First-principles data

HSE06 run on Au₁₂In₃Sn in P4/mmm finished: calculated electronic band gap = 0.00 eV
GW (G0W0 from r²SCAN) run on KPH in P1, +1.5% uniaxial strain along [100] finished: calculated electronic band gap = 3.76 eV